NbIrCo2 (P4/mmm), -0.8% biaxial strain in the (110) plane / HSE06 / calculated energy band gap: 0.00 eV
TiGeO4 (I41/a) / DD-r²SCANH+SOC / calculated energy band gap: 4.59 eV
Cd$_{3}$HgSSeTe$_{2}$ (Cm) / PBE0 / calculated energy band gap: 1.59 eV
TaSi$_{4}$GeC$_{4}$ (Cm) / r²SCAN+SOC / calculated energy band gap: 0.00 eV
TaPt (Cmcm) / HSE12s / calculated energy band gap: 0.00 eV [measured: TaPt (phase not stated): band gap = 0 eV (a metal, no gap)]
Ca$_{3}$Pb$_{6}$BiSb$_{2}$ (C2/m) / HISS / calculated energy band gap: 0.00 eV
wurtzite AlAs (P6$_{3}$mc), pressure: 1 GPa / HSE03 / calculated energy band gap: 2.24 eV [measured: AlAs (F-43m) at ambient pressure: band gap = 2.16 eV (298 K)]
Cu3Si (Cmmm) / PBEsol / calculated energy band gap: 0.00 eV
CuGa$_{3}$P$_{2}$Te$_{2}$ (P$\bar{4}$m2) / AM05 / calculated energy band gap: 0.32 eV
ZnLa$_{3}$O (Pm$\bar{3}$m), at the lattice parameters of MgLa$_{3}$O / HSE12s / calculated energy band gap: 0.00 eV
In$_{2}$AlGaSe$_{4}$ (P1) / TASK / calculated energy band gap: 1.09 eV
dehydroxylated pyrophyllite (Al$_{2}$Si$_{4}$O$_{11}$) (P$\bar{1}$), +0.75% uniaxial deformation along [010] / mBJ / calculated energy band gap: 6.84 eV
BeZn$_{2}$Se$_{3}$ (P3m1) / HSE06 / calculated energy band gap: 3.04 eV
TiSi$_{2}$C$_{3}$ (P3m1), biaxially strained by -0.5% in the (10$\bar{1}$0) plane / RS-DDH / calculated energy band gap: 1.80 eV
ZnZr$_{2}$N (R3m) / LDA / calculated energy band gap: 0.00 eV
CaSbO2Cl (P21/m), +2% biaxial strain in the (001) plane, other dimensions held / TASK / calculated energy band gap: 4.64 eV